DFT results

Crystal & Symmetry & Functional & Result \\
\hline
Zr5NiSb3 & P63/mcm & r²SCAN & Zr 4d PDOS per atom integrated over occupied states 3.3; zirconium 4d band centre (filled states only, Fermi level at zero) -2.06 eV; Ni 3d PDOS per atom integrated over occupied states 8.8; nickel 3d band centre (filled states only, Fermi level at zero) -2.06 eV; Sb 5s PDOS per atom integrated over occupied states 1.5; antimony 5s band centre (filled states only, Fermi level at zero) -10.27 eV \\
cubic ThSe & Fm-3m & r2SCAN+rVV10 & Th 6d PDOS per atom integrated over occupied states 2.8; Th 5f PDOS per atom integrated over occupied states 0.7; thorium 5f band centre (filled states only, Fermi level at zero) -1.86 eV; Se 4p PDOS per atom integrated over occupied states 4.2; selenium 4p band centre (filled states only, Fermi level at zero) -5.15 eV \\
tetragonal Al8Rh & I4/mmm & r²SCAN & Rh 4d PDOS per atom integrated over occupied states 8.4; rhodium 4d band centre (filled states only, Fermi level at zero) -3.23 eV; Al 3p PDOS per atom integrated over occupied states 2.1; aluminum 3p band centre (filled states only, Fermi level at zero) -4.54 eV \\
SmAg2In & Fm-3m & r²SCAN & In 5p PDOS per atom integrated over occupied states 2.6; indium 5p band centre (filled states only, Fermi level at zero) -2.23 eV \\
monoclinic Th2CeCa3As6 & C2/m & r2SCAN+rVV10 & As 4s PDOS per atom integrated over occupied states 1.6; centroid of the occupied As 4s PDOS (E_VBM = 0) -9.43 eV; As 4p PDOS per atom integrated over occupied states 4.1; centroid of the occupied As 4p PDOS (E_VBM = 0) -1.40 eV \\
orthorhombic Al2YbSe4 & Cccm & r²SCAN & Yb 5d PDOS per atom integrated over occupied states 1.3; Yb 4f PDOS per atom integrated over occupied states 13.9; centroid of the occupied Yb 4f PDOS (E_VBM = 0) -0.04 eV; Al 3p PDOS per atom integrated over occupied states 1.6; Se 4p PDOS per atom integrated over occupied states 4.6; centroid of the occupied Se 4p PDOS (E_VBM = 0) -4.52 eV \\
YAu6In2 & C2/m & r²SCAN & In 5p PDOS per atom integrated over occupied states 2.4; indium 5p band centre (filled states only, Fermi level at zero) -3.98 eV \\
orthorhombic Sn3B3O7F & Pna21 & r²SCAN & Sn 5s PDOS per atom integrated over occupied states 1.6; centroid of the occupied Sn 5s PDOS (E_VBM = 0) -3.74 eV; Sn 5p PDOS per atom integrated over occupied states 1.1; centroid of the occupied Sn 5p PDOS (E_VBM = 0) -2.81 eV; B 2p PDOS per atom integrated over occupied states 1.1; centroid of the occupied B 2p PDOS (E_VBM = 0) -6.12 eV \\